| Crystal | Symmetry | Case | measured | Method | Result |
|---|---|---|---|---|---|
| MgCdSSe | Pmm2 | - | - | DFT (PBEsol) | formation enthalpy -0.9 eV atom⁻¹ |
| SrZrO3 | Cmcm | - | SrZrO3 (Pnma): formation enthalpy -1767.3 kJ/mol (298 K) | DFT (PBEsol) | formation enthalpy -3.4 eV atom⁻¹ |
| Y2CoSn8 | P4/mmm | - | - | SevenNet-0 (machine-learned potential) | stiffness matrix element C44 5.91 GPa; νH 0.431; aggregate compressional wave velocity VP 3.212 km/s; transverse acoustic velocity vT in polycrystalline form 1.116 km/s; Debye temperature from elastic constants 130.0 K |
| Ba2BiTaO6 | P4/mmm | at 4 GPa | - | DFT-LDA | density of states within about 0.2 eV of the Fermi energy 0.104 states/eV per atom |
| Cd2Zn2PbGeO8 | Pmm2 | - | - | DFT (PBE) | longest Pb–neighbour distance in the first coordination sphere 2.256 Å |
| TiAgAl2 | R3m | - | - | r2SCAN meta-GGA | density of states within about 0.2 eV of the Fermi energy 0.636 states/eV per atom; Fermi velocity averaged over the Fermi surface 2.982 10⁵ m/s |
| Pb2HfTiO6 | Pmm2 | - | - | DFT (PBEsol) | volume 13 Å^3/atom |
| Ba2GaSbO6 | P4/mmm | using the Ba2InSbO6 cell parameters | - | DFT (PBEsol) | avg. NN distance rNN 2.192 Å; ⟨d⟩ from the Ga site to its 6 NNs 2.116 Å |